Calculated properties

monoclinic La6Ir2PtN in P2_1/c, 193Ir Mössbauer spectrum by r2SCAN => δIS (Ir, rel. to Ir metal) 2.71 mm/s
Ni3RuIr3 in P63/m, 193Ir Mössbauer spectrum by r2SCAN => δIS (Ir, rel. to Ir metal) 0.68 mm/s
monoclinic IrTe5 in C2/m, 193Ir Mössbauer spectrum by r2SCAN+rVV10 => δIS (Ir, rel. to Ir metal) -0.84 mm/s
hexagonal RhIr2Zn3Ga3 in P-62m, 193Ir Mössbauer spectrum by r2SCAN => δIS (Ir, rel. to Ir metal) -0.29 mm/s
tetragonal Ti3WIr2 in P4/mmm, 193Ir Mössbauer spectrum by r2SCAN => δIS (Ir, rel. to Ir metal) 1.23 mm/s
orthorhombic Y5Ir2Ag2 in Cmce, 193Ir Mössbauer spectrum by r2SCAN => δIS (Ir, rel. to Ir metal) 2.27 mm/s
trigonal KTlIrF6 in P-31c, 193Ir Mössbauer spectrum by r2SCAN => δIS (Ir, rel. to Ir metal) -1.67 mm/s
hexagonal Y3IrIn5 in P-62m, 193Ir Mössbauer spectrum by r2SCAN => δIS (Ir, rel. to Ir metal) 0.21 mm/s
orthorhombic Sr3Ir2Zn3 in Cmcm, 193Ir Mössbauer spectrum by r2SCAN => δIS (Ir, rel. to Ir metal) 1.21 mm/s
ScHfIrAu in P4mm, 193Ir Mössbauer spectrum by r2SCAN => δIS (Ir, rel. to Ir metal) 1.31 mm/s
hexagonal IrGe in P6_3/mmc, 193Ir Mössbauer spectrum by r2SCAN => δIS (Ir, rel. to Ir metal) -0.14 mm/s
cubic ScZrCoIr in F-43m, 193Ir Mössbauer spectrum by r2SCAN => δIS (Ir, rel. to Ir metal) 2.13 mm/s, Ir quadrupole splitting 0.00 mm/s
monoclinic Y2Ir2Zn in C2/c, 193Ir Mössbauer spectrum by r2SCAN => δIS (Ir, rel. to Ir metal) 1.68 mm/s
tetragonal BaIrZn3 in P4/nmm, 193Ir Mössbauer spectrum by r2SCAN => δIS (Ir, rel. to Ir metal) 0.46 mm/s
orthorhombic Ni2IrB in Cmcm, 193Ir Mössbauer spectrum by r2SCAN => δIS (Ir, rel. to Ir metal) -0.31 mm/s
HfTaIr2 in P4/mmm, 193Ir Mössbauer spectrum by r2SCAN => δIS (Ir, rel. to Ir metal) 0.97 mm/s
Y3Ir2PtSn3 in P-62m, 193Ir Mössbauer spectrum by r2SCAN => δIS (Ir, rel. to Ir metal) 0.69 mm/s
monoclinic Ca4Mg3Ir2 in C2/m, 193Ir Mössbauer spectrum by r2SCAN => δIS (Ir, rel. to Ir metal) 1.46 mm/s
ZrIr3B2 in P6/mmm, 193Ir Mössbauer spectrum by r2SCAN => δIS (Ir, rel. to Ir metal) 0.01 mm/s
SrIr2Al3 in Cmcm, 193Ir Mössbauer spectrum by r2SCAN => δIS (Ir, rel. to Ir metal) 0.36 mm/s
IrPtZn6 in Pmm2, 193Ir Mössbauer spectrum by r2SCAN => δIS (Ir, rel. to Ir metal) -0.45 mm/s
orthorhombic ScNiIr in Imma, 193Ir Mössbauer spectrum by r2SCAN => δIS (Ir, rel. to Ir metal) 1.52 mm/s
tetragonal SrIrAl5 in P4/mmm, 193Ir Mössbauer spectrum by r2SCAN => δIS (Ir, rel. to Ir metal) 0.71 mm/s
orthorhombic CaIr2Al3 in Cmcm, 193Ir Mössbauer spectrum by r2SCAN => δIS (Ir, rel. to Ir metal) 0.41 mm/s